Computed values

SiO2 (amorphous, surface OH: 4.1 nm⁻²), band of the O-H stretch of hydrogen-bonded OH bonded to Si (one mode per cell) at the reacting site before the step O-H* + O-HfI3* → (O)2HfI2* + HI (earlier: HfI4 binds at O-H and loses I as HI), cell covering 1.5 square nanometres / r2SCAN+rVV10 (remark: one small patch, and a learned potential made the glass) / mean length of the stretching bonds 0.974 Å / Cartesian force constant between the bond's two atoms (along the bond) 43.7 eV/Å² / hydrogen-bond length from H to O 1.83 Å
β-Si3N4(10-10) functionalized with NH2 at 4.5/nm² and NH at 4.5/nm², band of the antisymmetric N-H stretch of weakly hydrogen-bonded NH2 bonded to Si (one mode per cell) at the reacting site after the step N-H* + HfCl4 → N-HfCl3* + HCl, cell covering 1.3 square nanometres / PBEsol (remark: the product may have lower forms) / mean length of the stretching bonds 1.030 Å
otherwise H-covered Si(110), band of the symmetric B-Cl stretch of Cl bonded to B (mixed with the Si-B stretch of B bonded to two Cl and Si; the higher in wavenumber of 2 such; one mode per cell) at the reacting site after the step BCl3(g) → BCl2* + Cl* (at two bonded surface atoms (bare Si and bare Si)), 1.3 nm² cell / r2SCAN+rVV10 (remark: the product may have lower forms) / mean length of the stretching bonds 1.749 Å / Cartesian force constant between the bond's two atoms (along the bond) 17.1 eV/Å² / share of the named motion in the band 53 %
fluorinated rutile TiO2(110), with 5.2 terminal F and 5.2 bridging F per nm², band of the symmetric Ti-F stretch of F bonded to two Ti (mixed with the motion of the slab's own bonds; 6 modes per cell), cell covering 1.1 square nanometres / rev-vdW-DF2 (remark: one of several forms of this termination) / mean length of the stretching bonds 1.984 Å
InGaZnO4 (amorphous, surface OH: 6.9 nm⁻²), band of the Si-H stretch of SiH2 bonded to two O (the higher in wavenumber of 2 such; one mode per cell) at the reacting site after the step O-H* + O-SiH2(NHtBu)* → (O)2SiH2* + tBuNH2 (earlier: SiH2(NHtBu)2 binds at O-H and loses NHtBu as tBuNH2), cell covering 1.2 square nanometres / PBEsol (remark: one small patch, and a learned potential made the glass; the product may have lower forms) / mean length of the stretching bonds 1.498 Å
bare Ru(0001), band of the Ru-C stretch of CH bonded to two C and Ru (mixed with the skeletal bend at CH bonded to two C and Ru; one mode per cell) at the reacting site after the step C5H5* → C5H4* + H* (earlier: Cp is adsorbed alone), 1.0 nm² cell / r2SCAN+rVV10 (remark: the product may have lower forms) / mean length of the stretching bonds 2.108 Å / Cartesian force constant between the bond's two atoms (along the bond) 9.0 eV/Å² / share of the named motion in the band 52 %
hydroxylated (-111) face of monoclinic-phase HfO2 with singly coordinated OH at 2.3 nm⁻² and bridging OH at 2.3 nm⁻², band of the symmetric C-H stretch of CH3 bonded to Al (one mode per cell) at the reacting site after the step O-H* + AlMe3 → O-AlMe2* + CH4, cell covering 1.3 square nanometres / PBEsol (remark: the product may have lower forms) / mean length of the stretching bonds 1.105 Å
hydroxylated α-Al2O3(0001) (15.3 bridging OH/nm²), band of the symmetric Mo-Cl stretch of Cl bonded to Mo (mixed with the motion of the slab's own bonds; skeletal bend at Mo bonded to three Cl and two O; one mode per cell) at the reacting site after the step O-MoCl4* + H2O → O-MoCl3(OH)* + HCl (earlier: MoCl5 binds at O-H and loses Cl as HCl), cell covering 1.4 square nanometres / r2SCAN+rVV10 (remark: the product may have lower forms) / mean length of the stretching bonds 2.342 Å / Cartesian force constant between the bond's two atoms (along the bond) 9.6 eV/Å²